{"formula": "ZrTiSi2", "sg": "Pmn2_1", "case": "under biaxial strain of -1% in the (010) plane", "xc": "PBE", "density of states within about 0.2 eV of the Fermi energy [states/eV per atom]": 0.312, "E_strain [meV/atom]": 2.839, "mean biaxial stress (tension positive) [GPa]": -2.748}